Simulation summary

We ran DFT-PBEsol on SnInMg2 (space group Cmmm) and found that its E_f is -0.16 eV per atom.